First-principles data

We ran r²SCAN on the (010) face of monoclinic Ca$_7$Ag$_{24}$BeF$_{48}$ (Cm, monoclinic) and found that its surface energy is 0.39 J/m2.
When the (11-1) face of monoclinic Ag$_3$SbTe$_4$ (C2/m, monoclinic) is calculated with r2SCAN+rVV10, the surface energy is 0.50 J/m2.